Relaxed structures from a DFT study of V on Al's site at the threading edge (a-type) dislocation in AlN (P63mc)

They can include metastable forms and reference structures, such as a clean host or a free molecule. Learned potentials proposed many of the starting structures, and made any amorphous part.

The defect in the dipole's cell (Al339N340V, net moment 2 μB), relaxed in r2SCAN:
680
Lattice="26.4386 0 -0.0002 1.6211 26.9622 -0.0001 0 0 9.9566" pbc="T T T"
V 19.983 21.994 0.034
Al 16.837 22.171 0
N 9 9.064 1.821
N 22.241 16.193 1.832
N 23.632 18.933 1.823
N 19.921 22.03 1.802
N 22.153 0.145 1.9
N 18.882 0.203 1.901
N 25.45 0.236 1.898
N 2.339 0.409 1.896
N 15.55 0.404 1.9
N 5.661 0.588 1.898
N 12.236 0.593 1.9
N 8.951 0.675 1.9
N 20.545 2.825 1.895
N 23.777 2.821 1.895
N 0.608 2.917 1.896
N 17.296 2.919 1.899
N 3.924 3.087 1.897
N 13.988 3.107 1.899
N 7.284 3.301 1.9
N 10.634 3.318 1.902
N 18.993 5.531 1.893
N 22.171 5.478 1.891
N 25.357 5.508 1.892
N 2.142 5.626 1.896
N 15.786 5.662 1.899
N 5.434 5.841 1.904
N 12.498 5.889 1.907
N 8.985 6.253 1.932
N 20.66 8.194 1.883
N 23.723 8.173 1.882
N 17.622 8.309 1.884
N 26.78 8.252 1.882
N 3.346 8.436 1.879
N 14.642 8.503 1.881
N 6.23 8.725 1.857
N 11.777 8.783 1.856
N 22.206 10.878 1.873
N 25.195 10.912 1.872
N 19.229 10.979 1.877
N 1.706 11.089 1.875
N 16.3 11.188 1.88
N 4.61 11.346 1.871
N 13.396 11.41 1.872
N 7.501 11.612 1.858
N 10.496 11.634 1.857
N 20.745 13.625 1.866
N 23.7 13.562 1.86
N 26.622 13.738 1.869
N 17.85 13.883 1.88
N 3.084 13.998 1.874
N 14.928 14.077 1.877
N 6.006 14.223 1.87
N 8.999 14.311 1.869
N 11.996 14.258 1.872
N 25.125 16.355 1.854
N 19.403 16.579 1.881
N 1.559 16.654 1.873
N 16.462 16.754 1.879
N 4.495 16.864 1.875
N 13.509 16.912 1.879
N 7.488 16.978 1.875
N 10.507 16.993 1.877
N 21.071 19.261 1.887
N 26.389 19.296 1.867
N 18.081 19.412 1.88
N 2.893 19.497 1.876
N 5.917 19.623 1.88
N 15.091 19.563 1.884
N 8.982 19.678 1.882
N 12.049 19.657 1.884
N 24.05 21.762 1.899
N 27.38 22.028 1.891
N 4.172 22.202 1.889
N 16.835 22.162 1.902
N 7.364 22.308 1.889
N 10.532 22.337 1.89
N 13.686 22.286 1.893
N 22.111 24.412 1.909
N 25.479 24.5 1.902
N 2.39 24.703 1.895
N 18.716 24.682 1.911
N 5.686 24.872 1.894
N 15.419 24.857 1.898
N 8.94 24.972 1.895
N 12.172 24.967 1.896
Al 22.245 17.908 2.443
Al 22.715 20.441 2.447
Al 18.357 21.179 2.449
Al 18.907 2.017 2.474
Al 22.158 1.959 2.474
Al 25.428 2.038 2.474
Al 2.297 2.201 2.476
Al 15.604 2.2 2.477
Al 5.633 2.389 2.476
Al 12.278 2.398 2.477
Al 8.96 2.489 2.477
Al 20.571 4.625 2.477
Al 23.768 4.621 2.476
Al 0.553 4.711 2.478
Al 17.363 4.721 2.478
Al 3.825 4.874 2.481
Al 14.099 4.899 2.481
Al 7.175 5.087 2.504
Al 10.736 5.114 2.497
Al 19.104 7.329 2.48
Al 22.185 7.274 2.478
Al 25.277 7.303 2.479
Al 1.911 7.416 2.482
Al 16.057 7.458 2.483
Al 4.917 7.608 2.485
Al 13.077 7.654 2.485
Al 7.758 7.917 2.489
Al 10.269 7.957 2.495
Al 20.69 9.986 2.478
Al 23.71 9.962 2.477
Al 26.721 10.044 2.478
Al 17.703 10.108 2.48
Al 3.241 10.233 2.477
Al 14.768 10.306 2.478
Al 6.144 10.503 2.474
Al 11.871 10.554 2.475
Al 9.004 10.763 2.473
Al 22.208 12.655 2.473
Al 25.203 12.689 2.473
Al 19.233 12.767 2.477
Al 1.706 12.881 2.474
Al 16.326 12.992 2.477
Al 4.612 13.136 2.474
Al 13.409 13.197 2.477
Al 7.523 13.363 2.477
Al 10.486 13.383 2.478
Al 23.719 15.317 2.467
Al 20.73 15.392 2.472
Al 26.639 15.518 2.471
Al 17.872 15.69 2.475
Al 3.089 15.791 2.474
Al 14.94 15.869 2.478
Al 6.019 15.997 2.477
Al 11.989 16.031 2.478
Al 9.001 16.08 2.478
Al 25.099 18.116 2.461
Al 1.485 18.448 2.473
Al 19.521 18.406 2.468
Al 16.543 18.544 2.478
Al 4.439 18.648 2.475
Al 13.545 18.697 2.477
Al 7.463 18.758 2.476
Al 10.51 18.773 2.477
Al 25.847 21.027 2.455
Al 2.617 21.266 2.466
Al 15.223 21.347 2.474
Al 5.799 21.404 2.471
Al 12.095 21.443 2.476
Al 8.956 21.462 2.474
Al 23.838 23.572 2.466
Al 20.338 23.741 2.452
Al 27.213 23.807 2.468
Al 17.014 23.947 2.472
Al 4.079 23.985 2.471
Al 7.334 24.097 2.473
Al 10.552 24.128 2.475
Al 13.766 24.076 2.475
Al 22.131 26.26 2.47
Al 25.441 26.313 2.471
Al 2.334 26.493 2.473
Al 18.791 26.471 2.472
Al 5.655 26.665 2.473
Al 15.474 26.653 2.475
Al 8.941 26.77 2.474
Al 12.197 26.767 2.475
N 7.725 7.833 4.343
N 10.298 7.857 4.345
N 9.007 10.732 4.33
N 23.728 15.291 4.341
N 20.711 15.359 4.35
N 22.237 17.854 4.305
N 25.09 18.1 4.329
N 18.905 2.037 4.387
N 22.158 1.977 4.386
N 25.43 2.062 4.384
N 2.3 2.23 4.385
N 15.604 2.225 4.388
N 5.639 2.417 4.39
N 12.276 2.423 4.392
N 8.961 2.511 4.392
N 20.572 4.637 4.381
N 23.768 4.634 4.38
N 0.551 4.728 4.381
N 17.366 4.733 4.384
N 3.822 4.896 4.386
N 14.105 4.917 4.388
N 7.198 5.124 4.394
N 10.728 5.141 4.395
N 19.109 7.324 4.372
N 22.186 7.274 4.372
N 25.273 7.303 4.371
N 1.899 7.41 4.369
N 16.072 7.445 4.371
N 4.888 7.585 4.363
N 13.111 7.625 4.365
N 20.687 9.974 4.366
N 23.712 9.953 4.365
N 26.727 10.031 4.365
N 17.696 10.089 4.368
N 3.249 10.213 4.365
N 14.765 10.283 4.368
N 6.15 10.476 4.355
N 11.868 10.524 4.355
N 22.205 12.639 4.358
N 19.216 12.743 4.362
N 25.216 12.671 4.357
N 1.723 12.861 4.362
N 16.313 12.968 4.368
N 4.628 13.114 4.362
N 13.397 13.175 4.364
N 7.534 13.343 4.353
N 10.481 13.363 4.353
N 26.652 15.5 4.354
N 17.859 15.665 4.367
N 3.102 15.771 4.364
N 14.931 15.852 4.369
N 6.029 15.982 4.362
N 11.982 16.017 4.364
N 9.002 16.069 4.362
N 1.478 18.43 4.362
N 19.506 18.365 4.363
N 16.55 18.538 4.373
N 4.437 18.639 4.368
N 13.547 18.689 4.373
N 7.463 18.754 4.37
N 10.51 18.769 4.371
N 22.647 20.532 4.374
N 25.818 21.038 4.386
N 18.403 21.192 4.368
N 2.605 21.274 4.382
N 15.24 21.349 4.382
N 5.794 21.413 4.379
N 12.101 21.448 4.38
N 8.956 21.47 4.378
N 23.829 23.599 4.393
N 20.353 23.737 4.375
N 27.208 23.832 4.385
N 4.078 24.008 4.383
N 17.023 23.963 4.391
N 7.335 24.115 4.383
N 10.555 24.143 4.383
N 13.771 24.09 4.386
N 22.126 26.275 4.392
N 25.441 26.339 4.388
N 2.336 26.524 4.385
N 18.794 26.498 4.387
N 5.659 26.693 4.386
N 15.475 26.677 4.39
N 8.944 26.793 4.387
N 12.198 26.788 4.388
Al 5.424 5.851 4.941
Al 12.514 5.896 4.939
Al 8.992 6.31 4.862
Al 9.002 9.005 4.943
Al 23.58 18.913 4.941
Al 18.88 0.234 4.965
Al 22.156 0.17 4.961
Al 25.455 0.266 4.961
Al 2.342 0.439 4.963
Al 15.547 0.433 4.967
Al 5.664 0.613 4.962
Al 12.235 0.615 4.964
Al 8.952 0.694 4.962
Al 20.546 2.844 4.963
Al 23.779 2.842 4.962
Al 0.609 2.943 4.961
Al 17.295 2.943 4.962
Al 3.924 3.115 4.96
Al 13.989 3.131 4.961
Al 7.285 3.33 4.954
Al 10.634 3.342 4.955
Al 18.998 5.54 4.961
Al 22.172 5.489 4.962
Al 25.354 5.52 4.961
Al 2.133 5.639 4.957
Al 15.797 5.672 4.957
Al 20.661 8.192 4.965
Al 23.723 8.172 4.964
Al 26.778 8.249 4.964
Al 17.625 8.301 4.966
Al 3.341 8.424 4.965
Al 14.65 8.485 4.965
Al 6.234 8.693 4.956
Al 11.773 8.744 4.957
Al 22.205 10.868 4.966
Al 25.202 10.901 4.966
Al 19.221 10.964 4.967
Al 1.717 11.073 4.965
Al 16.291 11.166 4.965
Al 4.624 11.324 4.963
Al 13.385 11.386 4.965
Al 7.515 11.583 4.961
Al 10.487 11.605 4.962
Al 23.706 13.545 4.964
Al 20.734 13.604 4.966
Al 26.635 13.721 4.963
Al 17.837 13.858 4.964
Al 3.101 13.976 4.963
Al 14.916 14.056 4.967
Al 6.022 14.203 4.964
Al 11.985 14.238 4.966
Al 9.001 14.295 4.964
Al 22.238 16.169 4.958
Al 25.125 16.34 4.958
Al 19.396 16.541 4.961
Al 1.567 16.632 4.962
Al 16.459 16.735 4.969
Al 4.502 16.847 4.966
Al 13.502 16.896 4.97
Al 7.491 16.967 4.967
Al 10.505 16.982 4.968
Al 21.098 19.127 4.984
Al 26.356 19.271 4.966
Al 18.107 19.393 4.978
Al 2.876 19.484 4.969
Al 5.911 19.619 4.968
Al 15.098 19.551 4.975
Al 8.98 19.676 4.968
Al 12.051 19.652 4.97
Al 24.035 21.769 4.955
Al 27.367 22.039 4.962
Al 4.166 22.214 4.965
Al 16.844 22.17 4.974
Al 7.363 22.319 4.966
Al 10.534 22.345 4.967
Al 13.694 22.291 4.971
Al 22.127 24.443 4.962
Al 25.483 24.529 4.962
Al 2.389 24.73 4.964
Al 18.703 24.721 4.972
Al 5.687 24.895 4.964
Al 15.417 24.878 4.97
Al 8.942 24.989 4.965
Al 12.173 24.983 4.966
Al 19.861 22.106 5.104
N 6.23 8.725 6.835
N 11.777 8.783 6.834
N 9 9.064 6.799
N 4.61 11.346 6.85
N 7.501 11.612 6.836
N 10.496 11.634 6.836
N 20.745 13.624 6.844
N 23.7 13.562 6.839
N 26.621 13.738 6.847
N 6.006 14.223 6.848
N 8.999 14.311 6.847
N 11.996 14.258 6.85
N 22.242 16.194 6.814
N 25.124 16.357 6.832
N 23.627 18.939 6.798
N 26.388 19.297 6.846
N 22.154 0.147 6.876
N 18.882 0.204 6.882
N 25.45 0.236 6.876
N 2.34 0.409 6.874
N 15.552 0.403 6.879
N 5.662 0.588 6.876
N 12.237 0.592 6.879
N 8.951 0.675 6.878
N 20.545 2.825 6.874
N 23.777 2.822 6.873
N 0.608 2.917 6.874
N 17.296 2.92 6.877
N 3.924 3.087 6.875
N 13.988 3.107 6.878
N 7.284 3.301 6.879
N 10.634 3.318 6.88
N 18.993 5.531 6.872
N 22.171 5.478 6.869
N 25.357 5.508 6.87
N 2.142 5.626 6.874
N 15.786 5.662 6.877
N 5.434 5.841 6.883
N 12.498 5.889 6.885
N 8.985 6.253 6.91
N 20.66 8.194 6.861
N 23.723 8.173 6.86
N 17.622 8.309 6.863
N 26.78 8.252 6.86
N 3.346 8.436 6.858
N 14.642 8.503 6.859
N 22.206 10.878 6.851
N 25.195 10.912 6.851
N 19.229 10.979 6.855
N 1.706 11.089 6.853
N 16.3 11.187 6.858
N 13.396 11.41 6.85
N 17.85 13.882 6.858
N 3.084 13.998 6.853
N 14.928 14.077 6.855
N 19.4 16.574 6.856
N 1.559 16.654 6.852
N 16.462 16.755 6.857
N 4.495 16.864 6.853
N 13.509 16.913 6.857
N 7.488 16.978 6.854
N 10.507 16.993 6.855
N 21.065 19.232 6.854
N 18.085 19.412 6.852
N 2.892 19.497 6.854
N 5.917 19.623 6.858
N 15.093 19.563 6.863
N 8.982 19.678 6.86
N 12.05 19.657 6.862
N 24.051 21.766 6.872
N 19.975 22.006 6.89
N 27.379 22.028 6.867
N 4.172 22.202 6.867
N 16.847 22.156 6.867
N 7.364 22.308 6.867
N 10.533 22.337 6.868
N 13.691 22.285 6.869
N 22.119 24.416 6.88
N 25.48 24.502 6.879
N 2.39 24.703 6.873
N 18.719 24.683 6.877
N 5.686 24.872 6.872
N 15.421 24.855 6.877
N 8.941 24.971 6.873
N 12.173 24.967 6.875
Al 23.72 15.318 7.447
Al 26.638 15.519 7.449
Al 22.246 17.909 7.434
Al 25.094 18.12 7.44
Al 22.702 20.456 7.423
Al 25.845 21.029 7.434
Al 18.388 21.18 7.449
Al 2.617 21.266 7.444
Al 5.799 21.404 7.449
Al 23.837 23.575 7.443
Al 20.354 23.721 7.443
Al 27.214 23.807 7.446
Al 4.08 23.985 7.449
Al 22.133 26.258 7.448
Al 25.441 26.313 7.449
Al 18.907 2.017 7.454
Al 22.158 1.96 7.452
Al 25.428 2.038 7.453
Al 2.298 2.201 7.454
Al 15.605 2.199 7.456
Al 5.633 2.389 7.455
Al 12.278 2.398 7.455
Al 8.96 2.488 7.455
Al 20.571 4.626 7.455
Al 23.769 4.621 7.454
Al 0.553 4.711 7.456
Al 17.363 4.721 7.456
Al 3.825 4.874 7.459
Al 14.099 4.899 7.459
Al 7.175 5.087 7.482
Al 10.737 5.114 7.475
Al 19.104 7.329 7.459
Al 22.185 7.274 7.457
Al 25.277 7.303 7.457
Al 1.911 7.416 7.46
Al 16.057 7.458 7.461
Al 4.916 7.608 7.463
Al 13.077 7.654 7.463
Al 7.758 7.917 7.467
Al 10.269 7.956 7.473
Al 20.69 9.986 7.456
Al 23.71 9.962 7.455
Al 26.721 10.044 7.456
Al 17.703 10.108 7.458
Al 3.241 10.233 7.456
Al 14.768 10.306 7.456
Al 6.144 10.503 7.452
Al 11.871 10.554 7.453
Al 9.004 10.763 7.451
Al 22.208 12.655 7.452
Al 25.203 12.69 7.452
Al 19.233 12.767 7.456
Al 1.705 12.881 7.453
Al 16.326 12.992 7.455
Al 4.612 13.136 7.453
Al 13.409 13.197 7.455
Al 7.523 13.363 7.455
Al 10.486 13.383 7.456
Al 20.729 15.392 7.451
Al 17.871 15.689 7.455
Al 3.089 15.791 7.453
Al 14.941 15.87 7.456
Al 6.019 15.997 7.455
Al 11.989 16.032 7.457
Al 9.001 16.08 7.456
Al 1.484 18.448 7.452
Al 19.515 18.398 7.454
Al 16.546 18.547 7.456
Al 4.439 18.648 7.453
Al 13.546 18.697 7.457
Al 7.463 18.758 7.454
Al 10.511 18.773 7.455
Al 15.232 21.348 7.455
Al 12.097 21.443 7.453
Al 8.956 21.462 7.452
Al 17.021 23.941 7.45
Al 7.334 24.096 7.451
Al 10.553 24.128 7.453
Al 13.768 24.075 7.453
Al 2.334 26.493 7.451
Al 18.793 26.465 7.458
Al 5.655 26.665 7.451
Al 15.476 26.651 7.454
Al 8.941 26.77 7.452
Al 12.198 26.767 7.453
N 25.273 7.303 9.349
N 1.899 7.411 9.347
N 16.072 7.445 9.349
N 4.888 7.585 9.341
N 13.111 7.625 9.343
N 7.725 7.833 9.321
N 10.298 7.857 9.323
N 20.687 9.974 9.344
N 23.712 9.954 9.343
N 26.727 10.032 9.343
N 17.696 10.089 9.346
N 3.249 10.214 9.343
N 14.765 10.282 9.346
N 6.15 10.476 9.334
N 11.868 10.523 9.333
N 9.007 10.732 9.308
N 22.205 12.64 9.336
N 19.216 12.743 9.341
N 25.214 12.674 9.335
N 1.722 12.861 9.34
N 16.312 12.967 9.347
N 4.628 13.114 9.34
N 13.396 13.174 9.342
N 7.533 13.343 9.331
N 10.481 13.363 9.331
N 23.723 15.299 9.32
N 20.709 15.36 9.328
N 26.65 15.5 9.333
N 17.858 15.662 9.347
N 3.101 15.771 9.342
N 14.928 15.848 9.347
N 6.029 15.982 9.34
N 11.981 16.017 9.343
N 9.002 16.068 9.34
N 22.21 17.878 9.295
N 25.086 18.1 9.308
N 1.477 18.429 9.341
N 19.493 18.357 9.346
N 4.437 18.639 9.347
N 7.462 18.754 9.348
N 10.508 18.769 9.349
N 22.704 20.533 9.34
N 18.904 2.035 9.366
N 22.16 1.981 9.364
N 25.431 2.063 9.363
N 2.3 2.231 9.364
N 15.604 2.223 9.367
N 5.639 2.418 9.369
N 12.275 2.423 9.37
N 8.961 2.511 9.37
N 20.572 4.636 9.359
N 23.769 4.635 9.358
N 0.551 4.729 9.359
N 17.366 4.732 9.362
N 3.822 4.897 9.364
N 14.105 4.916 9.366
N 7.198 5.124 9.372
N 10.728 5.141 9.373
N 19.109 7.324 9.351
N 22.186 7.274 9.35
N 16.534 18.525 9.351
N 13.541 18.688 9.352
N 25.832 21.042 9.365
N 18.307 21.159 9.35
N 2.608 21.274 9.36
N 5.795 21.413 9.357
N 12.095 21.448 9.358
N 15.224 21.353 9.363
N 8.955 21.47 9.356
N 23.839 23.604 9.374
N 20.381 23.801 9.356
N 27.211 23.834 9.364
N 4.079 24.008 9.362
N 17.018 23.964 9.369
N 7.335 24.115 9.361
N 10.554 24.143 9.362
N 13.768 24.092 9.365
N 22.138 26.286 9.371
N 25.444 26.342 9.366
N 2.337 26.525 9.363
N 18.791 26.486 9.372
N 5.659 26.694 9.364
N 15.473 26.677 9.368
N 8.944 26.793 9.365
N 12.197 26.789 9.366
Al 8.992 6.31 9.841
Al 18.879 0.227 9.939
Al 22.16 0.176 9.939
Al 25.456 0.267 9.94
Al 2.343 0.44 9.941
Al 15.549 0.427 9.944
Al 5.664 0.614 9.94
Al 12.235 0.615 9.942
Al 8.952 0.695 9.94
Al 20.545 2.843 9.941
Al 23.78 2.844 9.94
Al 0.61 2.944 9.939
Al 17.295 2.941 9.94
Al 3.924 3.115 9.938
Al 13.989 3.13 9.939
Al 7.285 3.33 9.933
Al 10.634 3.342 9.933
Al 18.998 5.54 9.94
Al 22.172 5.489 9.94
Al 25.355 5.521 9.939
Al 2.134 5.639 9.935
Al 15.797 5.671 9.935
Al 5.424 5.851 9.92
Al 12.514 5.896 9.918
Al 20.661 8.192 9.943
Al 23.723 8.173 9.943
Al 26.778 8.249 9.943
Al 17.625 8.3 9.944
Al 3.341 8.424 9.943
Al 14.65 8.485 9.943
Al 6.234 8.693 9.934
Al 11.773 8.743 9.935
Al 9.002 9.005 9.921
Al 22.205 10.869 9.944
Al 25.201 10.903 9.944
Al 19.221 10.964 9.945
Al 1.717 11.074 9.943
Al 16.291 11.166 9.943
Al 4.624 11.324 9.941
Al 13.385 11.385 9.943
Al 7.515 11.583 9.939
Al 10.487 11.604 9.94
Al 20.734 13.606 9.944
Al 23.703 13.55 9.942
Al 26.635 13.722 9.941
Al 17.837 13.857 9.942
Al 3.101 13.976 9.941
Al 14.915 14.054 9.945
Al 6.022 14.203 9.943
Al 11.985 14.238 9.944
Al 9.001 14.295 9.942
Al 22.231 16.183 9.932
Al 25.123 16.342 9.937
Al 19.396 16.544 9.939
Al 1.566 16.632 9.941
Al 16.454 16.73 9.947
Al 4.502 16.847 9.945
Al 13.501 16.896 9.947
Al 7.491 16.967 9.945
Al 10.504 16.982 9.946
Al 23.574 18.916 9.917
Al 21.074 19.209 9.947
Al 26.354 19.272 9.942
Al 2.876 19.484 9.947
Al 5.911 19.619 9.947
Al 15.092 19.553 9.949
Al 8.979 19.676 9.946
Al 12.048 19.652 9.948
Al 24.05 21.768 9.93
Al 27.372 22.04 9.941
Al 4.167 22.214 9.944
Al 7.362 22.319 9.944
Al 10.532 22.345 9.946
Al 13.687 22.293 9.948
Al 22.141 24.457 9.938
Al 25.487 24.531 9.939
Al 2.391 24.731 9.942
Al 5.687 24.895 9.943
Al 15.418 24.878 9.945
Al 8.941 24.989 9.943
Al 12.171 24.984 9.944
Al 18.089 19.381 9.95
Al 18.716 24.688 9.955
